crystal & symmetry & case & method & bulk modulus K [GPa] & observed \\
\hline
α-quartz BeF2 & P3121 & - & PET-OMAD-S (machine-learned potential) & 19 & BeF2 (amorphous): bulk modulus 19 GPa (adiabatic) \\
TiNbWAl$_{5}$ & P4/mmm, #123 & - & PBEsol & 138 & - \\
ordered YAs$_{0.5}$P$_{0.5}$ & P4/mmm, #123 & - & PET-OMAD-S (machine-learned potential) & 78 & - \\
TaRuN & P4/nmm, #129 & - & PET-OMAD-S (machine-learned potential) & 302 & - \\
TiNbN$_{2}$ & P$\bar{6}$m2, #187 & - & r²SCAN & 299 & - \\
ZnTe & F-43m & - & PBEsol & 52 & bulk modulus 51 GPa (zincblende) \\
α-Tl & - & 0.5 GPa & PBEsol & 40 & Tl (P63/mmc) at ambient pressure: bulk modulus 35.9 GPa (298 K, isothermal) \\
TiRu & Pm-3m & on the lattice of HfRu & SevenNet-0 (machine-learned potential) & 107 & - \\
YPtBi & F-43m & - & PBEsol & 99 & - \\
Mg$_{2}$Si & Fm$\bar{3}$m, #225 & uniaxial strain ε = +2% along [111] & PBEsol & 53 & unstrained Mg2Si (Fm-3m): bulk modulus 55 GPa \\
rock-salt CaS & - & - & PBEsol & 62 & bulk modulus 56.7 GPa (oldhamite, XRD under pressure) \\
Ta$_{2}$NbC$_{3}$ & I4/mmm, #139 & - & r²SCAN & 329 & - \\